[transition-state theory with Eckart tunneling on ωB97M-V//ωB97X-D3(BJ)] vapor-phase ligand metathesis of SiHCl₃ with AlI₃ giving SiCl₃I and AlHI₂ (remark: not checked against measurements): log10 k_HPL at 100 °C (k in cm³/molecule/s) = -28.6, log10 k_HPL at 200 °C (k in cm³/molecule/s) = -25.9, log10 k_HPL at 300 °C (k in cm³/molecule/s) = -24.0, log10 k_HPL at 400 °C (k in cm³/molecule/s) = -22.7